First-principles data

compound & symmetry & theory & remark & result \\
\hline
hexagonal WN(0001) on a hexagonal V2AlC(0001) substrate, coincidence cell 2 & - & r2SCAN+rVV10 & - & ideal work of separation (W_sep) 6.64 J/m^2; minimum distance across the interface d_min 2.44 Å; work function difference (WN minus V2AlC) 0.333 eV \\
orthorhombic CuSe2(010) on a cuprite Cu2O(110) substrate & - & r2SCAN+rVV10 & - & minimum distance across the interface d_min 2.23 Å \\
RuAl(110) bonded to ZrO2(110) (polar orthorhombic hafnia structure) & - & r2SCAN+rVV10 & - & separation between the metal and substrate slabs 1.80 Å \\
hexagonal MoN(11-20) on a trigonal SiO2(10-10) substrate & - & r2SCAN+rVV10 & - & minimum distance across the interface d_min 1.72 Å \\
orthorhombic Bi2SiO5(100) on a cubic Si(100) substrate & - & r2SCAN+rVV10 & - & ideal work of separation (W_sep) 2.96 J/m^2; minimum distance across the interface d_min 1.63 Å; interface dipole potential -1.59 eV \\
hexagonal BeO(11-20)/cubic RuSi(110) interface & - & r2SCAN+rVV10 with HSE06 band edges & - & valence band offset Ev(BeO) − Ev(RuSi) -4.92 eV; conduction band offset Ec(BeO) − Ec(RuSi) 3.98 eV \\
monolayer GaSe on Rh(111) & - & r2SCAN+rVV10 & - & work of adhesion W_adh for rigid separation 1.25 J/m^2; sheet-to-surface distance 2.28 Å; contact work function 5.18 eV; vacuum level shift on adding the 2D layer -0.753 eV \\
α-CaF2(111) on a trigonal SrGeTeO6(0001) substrate & - & r2SCAN+rVV10 & - & ideal work of separation (W_sep) 0.366 J/m^2; minimum distance across the interface d_min 2.52 Å; interface dipole potential 0.581 eV \\
P63/mmc Ti2InN(0001) on R-3m Bi2Se3(0001), fit 2 & - & r2SCAN+rVV10 with HSE06 band edges & this method failed a lab check: a barrier's change between two metals on one substrate & φBp 1.10 eV \\
hexagonal C(0001) on an orthorhombic P(010) substrate & - & r2SCAN+rVV10 with HSE06 band edges & this method failed a lab check: a barrier's change between two metals on one substrate & φBn 0.300 eV; φBp 0.0929 eV \\
cubic TiN(100) on a M'-type GdTaO4(010) substrate & - & r2SCAN+rVV10 with HSE06 band edges & this method failed a lab check: a barrier's change between two metals on one substrate; 4f levels left out & φBn 0.465 eV; φBp 5.14 eV \\
P21/c Pt5Se4(001) on R-3c LaCuO3(10-14) & - & r2SCAN+rVV10 & - & ideal work of separation (W_sep) 1.07 J/m^2; minimum distance across the interface d_min 1.74 Å; work function difference (Pt5Se4 minus LaCuO3) -0.830 eV \\
P63/mmc Sc2O2S(0001) on Fd-3m Si(111) & - & r2SCAN+rVV10 with HSE06 band edges & - & valence band offset Ev(Sc2O2S) − Ev(Si) -1.97 eV; conduction band offset Ec(Sc2O2S) − Ec(Si) 0.156 eV \\
Pnma Zr3N4(101) on P42/mnm SnO2(100) & - & r2SCAN+rVV10 & - & ideal work of separation (W_sep) 1.93 J/m^2; minimum distance across the interface d_min 2.00 Å; interface dipole potential -1.23 eV \\
cubic SrN2O6(100) on a cubic Si(100) substrate & - & r2SCAN+rVV10 & - & ideal work of separation (W_sep) 1.30 J/m^2; minimum distance across the interface d_min 1.59 Å; interface dipole potential -0.338 eV \\
Pnma SrIn2O4(100) on P63/mmc MoSe2(0001) & - & r2SCAN+rVV10 & - & ideal work of separation (W_sep) 0.601 J/m^2; minimum distance across the interface d_min 2.73 Å; interface dipole potential 0.525 eV \\
P63mc InN(10-10) on Pnma TaVO5(100) & - & r2SCAN+rVV10 & - & ideal work of separation (W_sep) 0.468 J/m^2; minimum distance across the interface d_min 2.17 Å; interface dipole potential -0.737 eV \\
Pm-3m AuZn(100) on P4mm BaTiO3(100) & - & r2SCAN+rVV10 with HSE06 band edges & this method failed a lab check: a barrier's change between two metals on one substrate & φBn 0.0800 eV; φBp 3.20 eV \\
cubic PbTe(100) on a tetragonal Si3Ge(112) [diamond structure (110)] substrate, coincidence cell 2 & - & r2SCAN+rVV10 & - & ideal work of separation (W_sep) 0.958 J/m^2; minimum distance across the interface d_min 2.56 Å; interface dipole potential -0.857 eV \\
C2/m Ni3Sn4(100) on I-42d AgGaS2(110) & - & r2SCAN+rVV10 & - & minimum distance across the interface d_min 2.10 Å; interface dipole potential -1.14 eV \\
cubic TbHg(111) on a rhombohedral In6WO12(0001) substrate & - & r2SCAN+rVV10 & this method failed a lab check: work of separation & ideal work of separation (W_sep) 2.42 J/m^2 \\
Ca0.5Pb0.5Zr0.5Hf0.5O3/KTaO3 on SrSnO3(001) & - & a dielectric-dependent hybrid with spin–orbit coupling & this method failed a lab check: barrier for electrons & conduction band offset Ec(KTaO3) − Ec(Ca0.5Pb0.5Zr0.5Hf0.5O3) -1.78 eV \\
tetragonal Si3Ge(112) [diamond structure (110)]/tetragonal ZnSiAs2(110) interface & - & r2SCAN+rVV10 with HSE06 band edges & - & valence band offset Ev(Si3Ge) − Ev(ZnSiAs2) 0.304 eV; conduction band offset Ec(Si3Ge) − Ec(ZnSiAs2) -0.565 eV \\
Cc Cu2SnS3(010) on Pm-3m Na3OCl(110) & - & r2SCAN+rVV10 with HSE06 band edges & - & valence band offset Ev(Cu2SnS3) − Ev(Na3OCl) 0.524 eV; conduction band offset Ec(Cu2SnS3) − Ec(Na3OCl) -2.53 eV \\
cubic TiN(100) on an InSe(0001) [P63/mmc] substrate & - & r2SCAN+rVV10 with HSE06 band edges & this method failed a lab check: a barrier's change between two metals on one substrate & φBn -0.499 eV; φBp 1.62 eV \\
hexagonal AuSn(10-10) on a tetragonal AgAlSe2(110) substrate & - & r2SCAN+rVV10 & - & minimum distance across the interface d_min 2.46 Å; interface dipole potential -0.583 eV \\
P63/mmc VP(10-10) on Fm-3m SrTe(100) & - & r2SCAN+rVV10 & - & minimum distance across the interface d_min 2.86 Å; interface dipole potential 0.938 eV \\
Ni7Ir(111) & Fm-3m & r2SCAN & - & surface formation energy 2.10 J/m^2 \\
orthorhombic InOF(011)/orthorhombic P(010) interface & - & r2SCAN+rVV10 with HSE06 band edges & - & valence band offset Ev(InOF) − Ev(P) -3.19 eV; conduction band offset Ec(InOF) − Ec(P) -0.443 eV \\
tetragonal W2B(101) on a NaCl-type NaI(100) substrate & - & r2SCAN+rVV10 & this method failed a lab check: work of separation & ideal work of separation (W_sep) 0.807 J/m^2 \\
hexagonal MoTe2(0001) on a cubic SrO(100) substrate & - & r2SCAN+rVV10 & - & ideal work of separation (W_sep) 0.378 J/m^2; minimum distance across the interface d_min 3.52 Å; interface dipole potential 0.545 eV \\
Fm-3m Al(111) on Fm-3m K2Te(111) & - & r2SCAN+rVV10 & - & minimum distance across the interface d_min 2.80 Å; interface dipole potential 1.81 eV \\